First-principles data

grain-boundary diffusion of V along the (10$\bar{1}$2)[1$\bar{2}$10] symmetric tilt boundary of hcp Ru by RPBE (remark: the same calculation in r2SCAN missed its lab check; may depend on the cell's width) → E$_m$ of the V interstitial/interstitialcy along [10$\bar{1}$$\bar{1}$] 1.84 eV